Formula & Case & Method & Remark & Result \\
\hline
clean TiN(100) surface & reaction MoOF4 → MoOF3* + F* at a full inhibitor layer of butanethiol (bound by BuSH → C4H9S* + ½ H2; 5.6 per nm²), 1.78 nm² cell, gas at 10 Pa & transition-state theory on r2SCAN+rVV10 & not checked against measurements; from a constrained structure, not a true saddle; other bonds change too; the inhibitors move aside, over an unknown barrier; the reference layer relaxed to a lower form; the top may be a constrained point on the way into the layer; with estimated vibrations & log10 of the reverse rate constant in s⁻¹ (400 °C) -3.9; log10 of the reaction probability per collision (400 °C) -9.1 \\
amorphous phase of In-Ga-Zn-O with 4:1:1 cation stoichiometry & O atom (bonded to 1 In, 1 Ga and 1 Zn at 1.89 to 2.09 Å), defect-free, quenched sample 1 & r2SCAN with semicore states & such values missed their lab check; a learned potential made the glass & quadrupole coupling C_Q of ¹⁷O 4.54 MHz \\
Si-C bond breaking in the Si(CH₂SiH₃)₂F-CH₂SiH₃ model cluster for SiC or SiCO (etch species: HF₂⁻, solvent: water) & 3 further explicit waters, etchant at 1 mol/L, direct path with no adduct & ωB97M-V/SMD//B3LYP-D4 & this method missed its lab check & electronic energy of the reactant complex relative to the separated reactants -27.5 kJ/mol; electronic energy of the transition state relative to the separated reactants (Si-F forms, Si-C breaks and H transfer) 101.3 kJ/mol; electronic energy of the product complex relative to the separated reactants -138.9 kJ/mol \\
the gas-phase reaction SeHF → Se + HF & - & transition-state theory on ωB97M-V//PBE0-D3(BJ) & not checked against measurements; spin-contaminated; the products need a change of spin & log10 of the high-pressure rate constant in s⁻¹ (200 °C) -9.3; log10 of the high-pressure rate constant in s⁻¹ (300 °C) -5.3; log10 of the high-pressure rate constant in s⁻¹ (400 °C) -2.5 \\